First-principles data

crystal; space group; functional; remark; energy relative to the composition-weighted average of InB3N2P2 and AlB3N2P2 in their P21/m forms [meV/atom]
AlInB6N4P4; Pm; PET-MAD-S 1.6+D3(BJ) (machine-learned potential); doubtful: the cell and its end members may not have kept one structure; 5.467